Computed values

mixed H/I-terminated Si(100)-(2×1), made from the one-H-per-dimer-atom surface by replacing 0.8 H per nm² with I, reaction H(surface) + 1/2 I2(g) → I(surface) + 1/2 H2(g), 1.18 nm^2 surface supercell | HSE06//r2SCAN+rVV10 (remark: r2SCAN+rVV10 missed its lab check on metals) | avg. reaction energy, zero to current coverage: -0.81 eV
the reaction CH2C(CH2)NH2* → CH2C(CH2)NH* + H* on Ni-terminated δ-Ni2Si(100) (axes b < a < c) | rev-vdW-DF2 | N-H bond length in the transition state (breaking bond): 1.53 Å | imaginary frequency of the transition state (magnitude, rigid slab): 1162 1/cm | Bader charge on the adsorbate in the transition state (net): -0.39 e | ZPE correction to Ea,fwd: -0.23 eV